Calculations on Ta2Pd (P4/nmm) with r²SCAN+D3(BJ) yield a DOS within ~0.2 eV of EF of 0.772 states/eV per atom. With LAK, we obtain for NbPt3 (I4/mmm) a DOS within ~0.2 eV of EF of 0.463 states/eV per atom and an average Fermi velocity of 5.018 10⁵ m/s. With r²SCAN, we obtain for HfRh2Zn (P4/mmm) a DOS within ~0.2 eV of EF of 0.142 states/eV per atom, a Drude plasma energy ħω_p averaged over directions of 2.920 eV, a free-carrier plasma energy in the ab plane of 2.836 eV, a c-axis unscreened plasma energy of 3.081 eV, a (ρλ)_avg over directions of 37.81 10⁻¹⁶ Ω m² and an in-plane ρ0 × λ (⊥ c) of 41.10 10⁻¹⁶ Ω m². Calculations on Ti3Ru4Cu (R-3m) (fixed Ti3Ru4Al cell) with GGA-PBEsol yield a DOS within ~0.2 eV of EF of 0.705 states/eV per atom. With r²SCAN, we obtain for Sc2SeP (R3m) a DOS within ~0.2 eV of EF of 0.515 states/eV per atom, an average Fermi velocity of 3.529 10⁵ m/s, a Drude plasma energy ħω_p averaged over directions of 3.187 eV, a free-carrier plasma energy in the ab plane of 3.804 eV, a c-axis unscreened plasma energy of 1.238 eV and a (ρλ)_avg over directions of 19.27 10⁻¹⁶ Ω m². With HSE, we obtain for YRh2NiB (P4/mmm) (+2% uniaxial deformation along [100], cell otherwise fixed) a DOS within ~0.2 eV of EF of 0.053 states/eV per atom, a strain energy of 5.641 meV/atom and a uniaxial normal stress (compression negative) of 6.425 GPa. Calculations on Ru2CoAl3 (P4/mmm) with DFT-LDA yield a DOS within ~0.2 eV of EF of 0.679 states/eV per atom. Calculations on TiIr2In (P4/mmm) (on the lattice of ScIr2In) with TPSS yield a DOS within ~0.2 eV of EF of 0.717 states/eV per atom and an average Fermi velocity of 3.132 10⁵ m/s.